CoCu2BaSe4 in Ama2 / r2SCAN meta-GGA / heat of formation -0.75 eV/atom
RuMgYb2O6 in R-3 / r2SCAN meta-GGA / heat of formation -2.63 eV/atom
CoMnVGe in F-43m / r2SCAN meta-GGA / heat of formation -0.17 eV/atom
InPt2Ge2 in C2/m / r2SCAN meta-GGA / heat of formation -0.37 eV/atom
SnNi5Nd in P6_3/mmc / r2SCAN meta-GGA / heat of formation -0.29 eV/atom
CaCd2NpO6 in R3 / r2SCAN+U / heat of formation -2.41 eV/atom
Hf3Pt3As4 in I-43d / r2SCAN meta-GGA / heat of formation -0.91 eV/atom
Ga5AuCo4 in P4/mmm / r2SCAN meta-GGA / heat of formation -0.13 eV/atom
BiRbSiS4 in P2_1/c / r2SCAN+rVV10 / heat of formation -0.94 eV/atom
TiPdNi2O6 in R3 / r2SCAN+U / heat of formation -1.62 eV/atom
HgAg2Rb3Br9 in P-3m1 / r2SCAN+rVV10 / heat of formation -1.06 eV/atom
KFeUS3 in Cmcm / r2SCAN meta-GGA / heat of formation -1.46 eV/atom
RhFe2Sc6 in Immm / r2SCAN meta-GGA / heat of formation -0.23 eV/atom
CdInIBr4 in C2/m / r2SCAN+rVV10 / heat of formation -0.83 eV/atom
RhLaCN in P4/nmm / r2SCAN meta-GGA / heat of formation -0.72 eV/atom
RbTlGeS3 in C2/m / r2SCAN+rVV10 / heat of formation -0.82 eV/atom
HfVCr4 in F-43m / r2SCAN meta-GGA / heat of formation 0.17 eV/atom
Ru3Ta in Pnma / r2SCAN meta-GGA / heat of formation -0.16 eV/atom
La6AsP2S3 in C2/m / r2SCAN+rVV10 / heat of formation -2.19 eV/atom
ZnTmCsSe3 in Cmcm / r2SCAN+rVV10 / heat of formation -1.66 eV/atom
Cd2BaS3 in Cmc2_1 / r2SCAN+rVV10 / heat of formation -1.26 eV/atom
Al3PtPd3Si in R3 / r2SCAN meta-GGA / heat of formation -0.87 eV/atom
PdRhTe6 in R-3 / r2SCAN+rVV10 / heat of formation -0.23 eV/atom
ScMg2Au in F-43m / r2SCAN meta-GGA / heat of formation -0.45 eV/atom